Within PBEsol, the (100) surface of Ta5Pt (C2/m) (14.4 Å film) is found to have an E_surf of 3.63 J m⁻².